TlGaSeTe (P4/mbm)
functional: WC
remark: doubtful: it includes the strain energy of another functional's geometry
energy of formation: -0.40 eV/atom